DFT results

- K2Mn(SO4)2·2H2O (space group P-1): HSE06 computed E$_g$^dir 6.08 eV
- Rb$_2$HPO$_3$ (space group Pnma, #62): r²SCAN r2SCAN-calculated gap in the absence of spin-orbit effects 5.75 eV
- Pd3AgAu3 (space group P63/m): r²SCAN mean atomic volume 16 Å³ per atom
- C14H14Cl2N2O4Pt (space group C2/c): r2SCAN+rVV10 nitrogen 2p occupation number per atom 3.5, occupied N 2p band center relative to the valence band maximum -6.00 eV, hydrogen 1s occupation number per atom 0.7, occupied H 1s band center relative to the valence band maximum -6.00 eV, platinum 5d occupation number per atom 8.5, occupied Pt 5d band center relative to the valence band maximum -1.35 eV